DFT results

According to DFT-LDA, the (100) BaAgBi surface in P4/nmm, no. 129 (thickness t = 10.0 Å) has an electron affinity χ of 2.96 eV. At the GGA-PBEsol level, the (0001) VIr3 surface in P63/mmc, no. 194 (thickness t = 6.5 Å) shows a surface energy of 2.95 J/m2. According to r2SCAN+rVV10, Zn at the Si position (Zn(Si)) in chalcopyrite magnesium silicon arsenide (1 of 10 replaced) (remark: doubtful: it includes the strain energy of another functional's geometry) has a substitution energy E_sub of 1.65 eV. At the HSE level, a (0001) slab of IrZn2Ge (around 8 Å in thickness, indices relative to the ordered structure's axes) shows a calculated band gap of 0.00 eV. According to r2SCAN+rVV10, Au at the Zn position (Au(Zn)) in Ti3WZn2 in P4/mmm, no. 123 (1 of 8 replaced) has a substitution energy E_sub of -0.44 eV. According to GGA-PBEsol, a neutral V-on-Ir antisite in Zr2V3Ir in P63/mmc (36-atom cell, from the pure elements) has a formation enthalpy of 2.49 eV. At the HSE level, SrCaMg6 in P4/mmm shows a calculated band gap of 0.00 eV. At the HSE level, As at the O position (As(O)) in defect antifluorite Li6CoO4 (1 of 16 replaced) shows a calculated largest energy gap near the Fermi level of 1.762 eV, a calculated E_gap (HOMO-LUMO) of 1.454 eV, a total spin magnetic moment of the cell of 13 Bohr magnetons and a largest atomic spin magnetic moment of 2.612 Bohr magnetons.